Computed values

| compound | symmetry | theory | remark | net spin moment [μ_B/atom] |
|---|---|---|---|---|
| La2MgGeO6 | R-3 | HSE06 | - | 0.00 |
| Hg4 S3 Te1 | Pmn2_1, #31 | r²SCANh | - | 0.00 |
| MAX-phase Hf2AlC | - | PBEsol | - | 0.00 |
| O4 Pt1 Sn1 | I4_1md, #109 | r²SCAN | - | 0.00 |
| Nb1 O4 Si1 | I4_1/amd, #141 | HSE06 | - | 0.00 |
| Li1 O4 Sc3 | I4/mmm, #139 | r²SCAN | - | 0.00 |
| CuV(PO4)2 | P21/m | r²SCAN+U | - | 0.00 |
| ZrFe4Al | F-43m | r²SCAN | - | 1.25 |
| ZnSnSbAs | Cc | r²SCAN | - | 0.00 |
| TiTa3N4 | Pm-3m | r²SCAN | - | 0.00 |
| ZnSnSb2 (zinc tin antimonide) | I-42d, #122 | r²SCAN+rVV10 | - | 0.00 |
| Al2 Ge1 Te1 | I-42d, #122 | HSE06+D3 | - | 0.00 |
| Te1 Y2 | I4/mmm, #139 | r²SCAN+rVV10 | the magnetic order is undecided | 0.00 |
| Hf5 Ni1 Sb3 | P6_3/mcm, #193 | r²SCAN | - | 0.00 |
| Mg3SeS2 | P-3m1 | r²SCAN+rVV10 | - | 0.00 |
| Al5 La3 O12 | Ia-3d, #230 | r²SCAN | - | 0.00 |